Calculated properties

Task: estimate the DD-RSH-CAM result for interstitial H in LaV3O9 [P21/m].
Answer: (+1/0) thermodynamic transition level above the valence band edge 2.15 eV and (+1/0) thermodynamic transition level below the conduction band edge 3.51 eV

Q: What does r²SCAN give for the (001) face of Er<sub>3</sub>CoSi<sub>3</sub> [C2/m, no. 12] (top layer Er, then Co)?
A: The work function φ is 2.90 eV.

Task: estimate the r2SCAN with HSE06 band edges result for Ca<sub>K</sub> in β-K<sub>2</sub>CO<sub>3</sub> (Wyck. 4a, frac. coords. 0 0 0, most defect-favoring growth limit) (remark: further charges may be stable).
Answer: formation energy at the VBM for charge state +1 -2.72 eV and formation energy at the VBM for charge state -1 8.14 eV

Q: What does r2SCAN with HSE06 band edges give for Al on Si's site in BeSiAsP [Cc] (in the growth that favours it most)?
A: The formation energy at the VBM for charge state 0 is 1.05 eV and the formation energy at the VBM for charge state -1 is 1.10 eV.

Task: estimate the r²SCAN result for Sc<sub>5</sub>SbS<sub>4</sub> [Immm, no. 71].
Answer: D(E<sub>F</sub>) with spin-orbit interaction 0.50 per eV per atom

Task: estimate the r²SCAN result for a disordered solid solution of Gd<sub>2</sub>Si<sub>0.25</sub>Ge<sub>0.75</sub>O<sub>5</sub> [P2<sub>1</sub>/c, no. 14].
Answer: mean atomic volume 13.5 Å³/atom

Q: What does r2SCAN with HSE06 band edges give for V<sub>O</sub> in cotunnite HfO<sub>2</sub> [Pnma, no. 62] (Wyckoff 4c, x = 0.48, y = 0.25, z = 0.84) (remark: further charges may be stable)?
A: The unpaired-electron count n<sub>unp</sub> at a net charge of +2 is 0.00, the unpaired-electron count n<sub>unp</sub> at a net charge of +1 is 1 and the unpaired-electron count n<sub>unp</sub> at a net charge of 0 is 0.00.

Q: What does r²SCAN give for a random alloy of IrAs2.25P0.75 [Im-3]?
A: The mean atomic volume is 18.5 Å³/atom.